Calculated properties

We ran DFT (r2SCAN) on an In atom (bonded to 6 O at 2.08 to 2.28 Å) in low-density a-InGaZnO$_4$ model with ρ = 5.24 g·cm⁻³ (defect-free, quenched sample 2) (remark: such values missed their lab check, which had only other elements; a learned potential made the glass) and found that its nuclear quadrupole interaction constant C_Q(¹¹⁵In) is -158 MHz and its EFG tensor asymmetry is 0.85.